YBiC3N6 in R3c was studied in hybrid DFT (HSE06), where its enthalpy of mixing ΔH_mix from the R-3c end members Y2C3N6 and Bi2C3N6 equals -3.727 meV/atom.